Calculated properties

Q: What does GGA-PBEsol give for Bi2Se3 (space group R-3c)?
A: The D$_{calc}$ is 7.071 g cm⁻³, the ⟨d$_{NN}$⟩ is 2.912 angstrom, the cell length a is 7.398 angstrom, the c-axis length is 19.46 angstrom and the mean distance d$_{avg}$ of the 8 nearest atoms from the Se site is 3.390 angstrom.
As measured, Bi2Se3 (R-3m) has a density of 7.51 g/cm³ (298 K).

Q: What does r²SCAN give for Mg5SSe3Te (space group R3m) (remark: without LO-TO splitting)?
A: The highest-frequency Γ mode without LO–TO splitting is 380 1/cm.

Task: estimate the PET-OMat-S+D3(BJ) (machine-learned potential) result for tetragonal Sn$_5$C$_3$ (space group #121).
Answer: G$_{Hill}$ 49.70 GPa, modulus of elasticity (Hill average) 125.3 GPa, elastic stiffness c11 135.9 GPa, elastic stiffness c12 67.26 GPa, elastic stiffness c13 62.88 GPa and elastic stiffness c33 127.5 GPa

Task: estimate the r²SCAN result for CaZnSbH (space group P3m1).
Answer: volume per atom 20 Å^3/atom

Q: What does GW (G0W0 from HSE06) give for NaInZrF6 (space group P312) (on the lattice of NaInTiF6)?
A: The calculated E$_{gap}$ is 7.3 eV.

Task: estimate the r2SCAN+D4 result for rhombohedral In$_2$Al$_5$P$_7$ (space group #160).
Answer: hole eff. mass (directional harmonic avg.) 0.423 m_e

Task: estimate the GGA-PBEsol result for monoclinic Sc$_2$Te$_3$ (scandium(III) telluride) (space group #11) (remark: without LO-TO splitting).
Answer: highest-frequency Γ mode without LO–TO splitting 265 1/cm

Task: estimate the HSE03+SOC result for orthorhombic WTiMo2Te8 (space group Pmm2, orthorhombic) (at 0.5 gigapascals).
Answer: calculated E$_{gap}$ 0.0 eV

Q: What does r²SCAN give for orthorhombic ZrPtNiZn (space group #44)?
A: The mean density of states in a window of roughly ±0.4 eV centred on E$_F$ is 0.621 states/eV per atom and the highest zone-center phonon frequency of the computed cell is 214.4 1/cm.

Q: What does r²SCAN give for rhombohedral ordered InP$_{0.5}$As$_{0.5}$ (space group #166)?
A: The volume per atom is 27 Å^3/atom.

Task: estimate the AM05 result for HfZrTi2Nb2N6 (space group Amm2) (remark: doubtful: it includes the strain energy of another functional's geometry).
Answer: E$_{form}$ -1.6 eV atom⁻¹

Q: What does GGA-PBEsol give for monoclinic Sr$_2$Cu$_2$TiSe$_5$ (space group #12)?
A: The volume per atom is 22 Å^3/atom.

Task: estimate the HSE result for Li2CaSiSe4 (space group I-4).
Answer: lowest optical phonon frequency at Γ (imaginary shown as negative) 58.86 1/cm

Q: What does vdW-DF3-opt2 give for tetragonal ordered Hf$_{0.5}$Zr$_{0.5}$Cu (space group #99)?
A: The volume per atom is 17 Å^3/atom.

Q: What does rVV10 give for monoclinic Sn$_3$S$_2$Se$_4$ (space group #8) (under biaxial strain of +1.5% in the (001) plane) (remark: without LO-TO splitting)?
A: The highest-frequency Γ mode without LO–TO splitting is 271 1/cm.

Task: estimate the HSE result for tetragonal K$_5$RbOTe$_2$ (space group #107).
Answer: calculated E$_{gap}$ 2.1 eV

Task: estimate the GGA-PBEsol result for tetragonal YIn$_4$N$_5$ (space group #119).
Answer: calculated E$_{gap}$ 0.0 eV

Q: What does PET-OMAD-S (machine-learned potential) give for tetragonal ScAlPAs (space group #115)?
A: The E$_{form}$ is -0.6 eV atom⁻¹.

Task: estimate the HISS result for SrCaBi4O8 (space group Cm) (+2.4% biaxial strain in the (100) plane, other dimensions held).
Answer: calculated E$_{gap}$ 4.3 eV

Task: estimate the GFN1-xTB (tight binding) result for tetragonal Ga$_4$NP$_2$As (space group #115).
Answer: volume per atom 20 Å^3/atom

Task: estimate the r²SCAN result for YNaS2 (space group P2/m).
Answer: E$_{form}$ -2.1 eV atom⁻¹

Q: What does r²SCAN give for LaPtGa3 (space group Fmm2)?
A: The calculated E$_{gap}$ is 0.0 eV.

Task: estimate the r²SCAN result for wurtzite gallium phosphide (pressure: 1 GPa).
Answer: lowest optical phonon frequency at Γ (imaginary shown as negative) 80.86 1/cm, orientationally averaged electronic relative permittivity ε$_r$,∞ 9.145 and long-wavelength refractive index n$_∞$ averaged over polarisation directions 3.024
In experiments on GaP (sphalerite, F-43m) at ambient pressure, the refractive index is 3.37. In experiments on GaP (zincblende, F-43m) at ambient pressure, the electronic permittivity is 9.11 (300 K, derived from refractive index data).

Task: estimate the optB86b-vdW+U result for M'-gadolinium tantalate.
Answer: maximum local spin moment 6.841 Bohr magnetons